1. NiAuAgIn2 in P3m1, neutral interstitial B atom, 30-atom cell: vdW-DF2 (remark: doubtful: the cells may differ in a second way, such as a distortion that only some of them made, so their differences needn't come from the stated change) mean density of states in a window of roughly ±0.4 eV centred on EF 0.433 states/eV per atom
2. (100)-oriented Sr2ZnPBi surface in Cmc21, 8.8 Å film: r²SCAN+rVV10 EA 2.79 eV
3. Hf2Ti2SnS10, As-on-S substitution (next to 1 Sn and 2 Ti) in a sheet, 1 in 30: r²SCAN (remark: doubtful) substitution energy E_sub 2.52 eV
4. K4AuCuAs2 in C2/m: vdW-DF-C09 formation energy from the elements -0.47 eV/atom
5. (100)-oriented YRuSi surface in P4/nmm, 18.7 Å film: r²SCAN+SOC mean density of states in a window of roughly ±0.2 eV centred on EF 0.697 states/eV per atom
6. (010)-oriented BaCaFeN2 surface in C2/m, 4.9 Å film: r²SCAN (remark: not the ground state) average nearest-neighbor distance 2.072 angstrom, film thickness (nucleus to nucleus) 2.881 angstrom, minimum interatomic distance 1.806 angstrom
7. Zr6GaAl in P-6m2: GGA-PBEsol mean density of states in a window of roughly ±0.4 eV centred on EF 0.863 states/eV per atom
8. Sb4Se3 in C2/m, P substituting for Se (site 3 of 3), 1 in 18: rev-vdW-DF2 substitution energy E_sub 0.75 eV
9. Ba2GaBi5 in I4mm, Sn-on-Bi substitution (12-fold site), 1 in 20: LDA (remark: doubtful: it includes the strain energy of another functional's geometry) substitution energy E_sub 0.07 eV
10. ZrPdSi in P-62m, (10-10) surface, 5.7 Å film: HSE06 (remark: doubtful: it includes the strain energy of another functional's geometry) surface energy σ 2.42 J m⁻²
11. (11-20)-oriented Mg2Cd2S3Te surface in P3m1, 6.3 Å film: HSE06 calculated energy band gap 2.82 eV
12. LaNi2O4 in I41/a, neutral O vacancy, 28-atom cell: CAM-B3LYP calculated widest gap in the density of states around EF 4.409 eV, calculated energy gap between occupied and unoccupied states 4.409 eV, total magnetic moment per cell 4 μ_B, max. atomic spin moment ms 1.560 μ_B
13. MgGa2S2Te2 in P1: GGA-PBEsol mh* (harmonic average over directions) 0.856 m₀, modulus of rigidity (Hill average) 17.11 GPa, E_Hill 43.85 GPa, highest Γ-point phonon frequency of the simulation cell 342.8 cm⁻¹, Poisson's ratio from the Hill-averaged bulk and shear moduli 0.281, longitudinal acoustic velocity (polycrystalline average) 3.615 km/s
14. Pd7InSb2As2 in C2/m, neutral Pd vacancy (6-fold site), 48-atom cell: GGA-PBEsol mean density of states in a window of roughly ±0.4 eV centred on EF 0.353 states/eV per atom
15. HfTiSi2O8 in Cm, neutral O vacancy (site 3 of 8), 36-atom cell: r²SCAN0 (remark: doubtful: differences from other cells or methods may come from unequal k-meshes, smearings or other settings) max. atomic spin moment ms 0.703 μ_B
16. Hf2Ge in I4/mcm, Au-on-Hf substitution, 1 in 16: GGA-PBEsol substitution energy E_sub 1.85 eV
17. B20 PtAl in P213, Zn substituting for Pt, 1 in 16: LDA mean density of states in a window of roughly ±0.4 eV centred on EF 0.136 states/eV per atom
18. GaSn2Sb in I-42d: HSEsol mean density of states in a window of roughly ±0.2 eV centred on EF 0.008 states/eV per atom
19. MgRh6SiAs3 in P-6m2: HSE06 formation energy from the elements -0.86 eV/atom
20. AgC4N3 (silver tricyanomethanide) in Ima2, Pd-on-Ag substitution, 1 in 4: HSE06+D3(BJ) calculated energy gap between occupied and unoccupied states 2.401 eV, total magnetic moment per cell 1 μ_B, max. atomic spin moment ms 0.755 μ_B
21. (11-20)-oriented BaRuPtO6 surface in P312, 7.9 Å film: r²SCAN+rVV10 EA 5.28 eV
22. CdI2-type silicon disulfide, nanosheet, 1 layer: rMS-RPBEl mh* (harmonic average over directions) 0.338 m₀
23. (110)-oriented RuCo4Ni surface in Amm2, 6.4 Å film: vdW-DF2 total magnetic moment per atom 1.31 Bohr magnetons per atom
24. (110)-oriented Sr3PbTe4 surface in P4/mmm, 13.1 Å film: r²SCAN surface energy σ 0.29 J m⁻²